Calculated properties

| Crystal | Space group | Functional | Total magnetic moment per atom [μ_B/atom] |
|---|---|---|---|
| KLiBa2Ag2Po2Te4 | Pmmn | r2SCAN+rVV10 | 0.0 |
| γ-lanthanum metaborate | - | r2SCAN | 0.0 |
| CaBi2O4 | C2/c | r2SCAN | 0.0 |
| ordered Ge0.5Si0.5As | P3m1 | r2SCAN+rVV10 | 0.0 |
| SrPt2Ge2 | I4/mmm | r2SCAN | 0.0 |
| lanthanum sesquioxide | Cmc21 | HSE06 | 0.0 |
| InGa2AlSb4 | P-42m | r2SCAN+rVV10 | 0.0 |
| CuAlF5 | C2/c | r2SCAN+U+rVV10 | 0.0 |